Calculated properties

orthorhombic Pb₂HfZrO₆ in Imm2
functional: DFT (r2SCAN)
electron effective mass: 0.39 electron masses

orthorhombic Cs₂TeS₂ in Cmc2₁
functional: DFT-PBEsol
electron effective mass: 0.55 electron masses

SnGeS4 in P21
functional: rev-vdW-DF2
electron effective mass: 0.40 electron masses

tetragonal Zn₂SnSiN₄ in I4̄
functional: r2SCAN+D3(BJ)
electron effective mass: 0.21 electron masses

tetragonal Pb₂AlNbO₆ in P4/mmm
functional: r2SCAN+rVV10
remark: doubtful
electron effective mass: 0.44 electron masses

rhombohedral Al₄BP₅ in R3m
functional: DFT (r2SCAN)
electron effective mass: 0.21 electron masses

rhombohedral K₂H₆GeO₆ in R3̄
functional: DFT (r2SCAN)
electron effective mass: 0.43 electron masses

LuSc3In2N6 in P3m1
functional: DFT (r2SCAN)
electron effective mass: 0.39 electron masses

trigonal K₂SiH₆
functional: DFT-PBEsol
electron effective mass: 0.43 electron masses

monoclinic Ca₅MgSSe₅ in Cm
functional: HLE17
remark: doubtful
electron effective mass: 0.52 electron masses

tetragonal HfTiN₂O in I4mm
functional: DFT-PBEsol
remark: doubtful
electron effective mass: 0.30 electron masses

monoclinic Zn₃CdSTe₃ in Cm
functional: HSEsol+SOC
electron effective mass: 0.13 electron masses